Simulation summary

[WC] hexagonal V5Si3: computed band-gap energy = 0.00 eV [measured: V5Si3 (I4/mcm): band gap = 0 eV (metallic, no gap)]
[PBE] PdAg3 (Pnnm, no. 58): computed band-gap energy = 0.00 eV
[HSE06@PBE] cubic perovskite CsCaF3 (Pm-3m, no. 221), ε_biax = +1% in the (001) plane: computed band-gap energy = 8.92 eV
[HSE06@PBE] ordered Cd0.25Hg0.25Zn0.5S (Cm, no. 8): computed band-gap energy = 1.88 eV